We ran HSE06 on r²SCAN geometries on an O atom (bonded to 1 In and 2 Ga at 1.85 to 2.10 Å) (the lower in coupling of 2 such) in a-InGaO (In:Ga = 1:2) (sample 7, generated by quenching, no defect introduced) (remark: such values missed their lab check; a learned potential made the glass) and found that its nuclear quadrupole coupling constant C_Q of ¹⁷O is 5.32 MHz.
We ran DD-r²SCAN on Ti incorporated on the In sublattice in InP (total spin moment of 0 μB in the +1 charge state and 1 μB in the 0 charge state) and found that its charge-state transition level (+1/0) referenced to the VBM is 0.73 eV and its charge-state transition level (+1/0) under the CBM is 0.75 eV. Experimentally, InP (F-43m) has a defect level below the conduction band of 0.63 eV (for Ti, donor, substitutional, DLTS) and a defect level below the conduction band of 0.62 eV (for Ti, donor, Ti4+/Ti3+, temperature-dependent Hall effect).
When an O atom (of a hydroxyl; neighbours Ga at 1.96 Å (which has 6 O), Zn at 2.07 Å (4 O); H at 0.970 Å; 0.97 Å from the defect) at interstitial H (charge -1; as a hydroxyl; nearest metals Ga at 2.4 Å, Ga at 2.6 Å, Zn at 2.6 Å, Zn at 2.8 Å and Zn at 3.0 Å) in a-GaZnO (Ga:Zn = 1:2) is calculated with LAK ΔSCF on r²SCAN geometries (remark: a learned potential made the glass; metals trap two of the electrons, and in HSE06 such forms are almost never as stable as charge +1; without the cell's charged background, about 0.2 eV higher per unit of positive charge), the ΔBE(O 1s) relative to the O mean in the defect-free film is 1.27 eV.
We ran HSE06 on a Si dangling bond (backed by three Si, a centre of the Pb family) with added Br near the interface of structural model 3 of the Si(001)/SiO2 interface (0.9 angstroms inside the silicon from interface 1) (remark: one site in one model; the site was built around H, so may be tight; a lower structure may be missing; not checked against measurements) and found that its passivation energy relative to Br2 molecules (negative if exothermic) with the Fermi level at Si midgap is -1.99 eV and its ΔE_pass (from HBr, 1/2 H2 released, EF at Si midgap, negative if exothermic) is -1.45 eV.